DFT results

- monoclinic Li₄Mn₃O₆F in No. 12: r²SCAN largest local magnetic moment (spin contribution) 3.790 μ_B